Crystal, Functional, Remark, Reaction threshold energy from thermochemistry at 0 K [eV]
electron-impact fragmentation of Ru(CO)₃(NH₃) gas into the anion Ru(CO)₂(NH₃)⁻ and the cation CO⁺, B2GP-PLYP-D3(BJ)//ωB97X-D3(BJ), not checked against measurements, 15.11
reaction Ru(OH)₂(g) + e⁻ → Ru(OH)⁺(g) + OH(g) + 2e⁻, PBE0-D3(BJ)//ωB97X-D3(BJ), not checked against measurements, 11.56
dissociative ionization of gas-phase VO₂F by electron impact to give VOF⁺ + O + 2e⁻, r2SCAN-D4//ωB97X-D3(BJ), not checked against measurements, 14.62
the gas-phase dissociative ionization e⁻ + ScEtCl2 → ScCl2⁺ + C2H5 + 2 e⁻, CCSD(T)//ωB97X-D3(BJ), not checked against measurements, 10.16